Calculated properties

Formula & Symmetry & Theory & Tc (isotropic Migdal–Eliashberg) [K] \\
\hline
BPd5 & P21/c & isotropic Eliashberg theory in PBEsol & 0.0 \\
Ba2V5As5 & I4/m & isotropic Eliashberg theory in PBEsol & 0.5 \\